Simulation summary

Within DFT-PBEsol, a neutral vacant iridium site (site 3 of 3) in La4Ir3Cu [Pmm2] (32-atom host supercell) is found to have a density of states within about 0.4 eV of the Fermi level of 0.609 states/eV per atom.
A neutral vacant manganese site in MnPd2Ga [P4/mmm] (32-atom host supercell) was studied in DFT-PBEsol, where its density of states within about 0.4 eV of the Fermi level equals 0.454 states/eV per atom, its spin polarisation near the Fermi level equals -52.86 %, its net spin moment of the cell equals 30.42 μB and its largest spin moment on one atom equals 3.927 μB.
Within r2SCAN+rVV10, a neutral Ta vacancy (14-fold site) in Ta3Nb4Fe [P4/mmm] (32-atom cell) is found to have a density of states within about 0.4 eV of the Fermi level of 1.117 states/eV per atom, a spin polarisation near the Fermi level of -0.42 % and a largest spin moment on one atom of 2.321 μB.
Within r2SCAN-L, RhNi3Se8 [P-3m1] is found to have a density of states within about 0.4 eV of the Fermi level of 0.404 states/eV per atom.
Within DFT-HSE06, a silicon dopant on a nitrogen site in InGaNSb [Pmn2_1] (sublattice concentration 1/8) is found to have a density of states within about 0.4 eV of the Fermi level of 0.074 states/eV per atom.
Within DFT-HSE06, a neutral vacant carbon site (site 2 of 2) in Ti4C3O [Cmmm] (32-atom host supercell) is found to have a density of states within about 0.4 eV of the Fermi level of 0.259 states/eV per atom.
MoVSe4 [Pmma] was studied in rVV10, where its density of states within about 0.4 eV of the Fermi level equals 0.567 states/eV per atom, its spin polarisation near the Fermi level equals -12.37 % and its largest spin moment on one atom equals 0.511 μB.
Zr4CN2 [Imma] was studied in DFT-r2SCAN, where its density of states within about 0.4 eV of the Fermi level equals 0.317 states/eV per atom and its energy of mixing from Zr4N3 and Zr4C3 in the Cmmm structure equals -20.57 meV/atom.
MgRhCoSi [F-43m] was studied in DFT-PBEsol, where its density of states within about 0.4 eV of the Fermi level equals 0.453 states/eV per atom.
A cobalt dopant on a molybdenum site in gamma-molybdenum monocarbide (sublattice concentration 1/18) was studied in DFT-PBEsol, where its density of states within about 0.4 eV of the Fermi level equals 0.284 states/eV per atom.
A neutral vacant fluorine site (site 2 of 2) in Nb2F5 [Im-3m] (42-atom host supercell) was studied in DFT-HSE06 (remark: doubtful: the average over energy may be far from the value at the Fermi level itself, and can even change the other way), where its density of states within about 0.4 eV of the Fermi level equals 0.098 states/eV per atom.
A neutral vacant niobium site (site 5 of 5) in Nb11Mo [C2/m] (36-atom host supercell) was studied in DFT-r2SCAN, where its density of states within about 0.4 eV of the Fermi level equals 1.227 states/eV per atom.